Computed values

DFT-r2SCAN run on Ag4RuO5 (silver ruthenium oxide) [P-1] finished: formation energy with respect to competing phases = 7 meV atom⁻¹, cohesive energy per atom = 3.67 eV atom⁻¹
DFT-r2SCAN run on BiNbO4 (bismuth niobium oxide) [Cc] finished: crystallographic density Dx = 5.44 g/cm^3, formation energy with respect to competing phases = 105 meV atom⁻¹, cohesive energy per atom = 5.54 eV atom⁻¹ [experiment: BiNbO4 (phase not stated): density = 7.297 g/cm³ (from XRD lattice parameters)]